Simulation summary

Task: estimate the r2SCAN+rVV10 with HSE06 band edges result for cubic PbS(100) on tetragonal Ga₂AsP(100) [zincblende (110)].
Answer: VBO (PbS − Ga₂AsP) 0.0235 eV and CBO (PbS − Ga₂AsP) -1.29 eV